DFT results

a substitutional B at the Si dangling-bond site (three C neighbours) near the interface between Al2O3 and 4H-SiC(0001) (0.9 Å from the Al2O3/4H-SiC(0001) Si-face interface (interface 1), on the 4H-SiC side) was studied in HSE (remark: one site in one model; not checked against measurements), where its passivation reaction energy (negative if exothermic) exchanging atoms with α-rhombohedral B and Si (Fermi level at mid-gap of 4H-SiC) equals -0.33 eV.